formula & space group & case & functional & remark & γ_surf [J m⁻²] & expt. \\
\hline
(112̄0)-oriented V₂CS surface & R3̄m & 6.1 Å thick layer & r2SCAN & doubtful & 1.95 & - \\
(110)-oriented GaPdY₂ surface & P4/mmm & 9.9 Å thick layer & r2SCAN & - & 1.12 & - \\
(110)-oriented InSrBa₂ surface & I4̄ & 10.0 Å thick layer & rev-vdW-DF2 & doubtful: it includes the strain energy of another functional's geometry & 0.46 & - \\
(110)-oriented Pd₂HfSr surface & P4/mmm & 7.2 Å thick layer & PBEsol & - & 0.96 & - \\
(112̄0)-oriented InCdRbCl₆ surface & P312 & 13.3 Å thick layer & PBEsol & - & 0.16 & - \\
(001)-oriented Ti₆CN₂ surface & P4₂/mnm & 18.2 Å thick layer & PET-MAD-S 1.6 (machine-learned potential) & - & 2.86 & - \\
(112̄0)-oriented PtIrMg₄Si₂ surface & P6̄m2 & 8.4 Å thick layer & PBEsol & - & 1.36 & - \\
(010)-oriented Ga₃Ni₂Ca₃ surface & C2/m & 6.1 Å thick layer & MACE-MPA-0 (machine-learned potential) & - & 1.00 & - \\
(110)-oriented PtRuP surface & F4̄3m & 15.7 Å thick layer & r2SCAN+SOC & - & 1.84 & - \\
(001)-oriented Ni₆CoHf₂ surface & C2/m & 5.9 Å thick layer & r2SCAN+rVV10 & doubtful: it includes the strain energy of another functional's geometry & 2.70 & - \\
AuCu4 & Immm & (010) surface, 5.3 Å film & EAM (force field) & - & 1.46 & Cu0.8Au0.2 (alloy): mean surface energy 1.16 J/m² (1123 K) \\
(001)-oriented AuAgTe surface & C2/m & 22.2 Å thick layer & HSE06 & doubtful: it includes the strain energy of another functional's geometry & 0.22 & - \\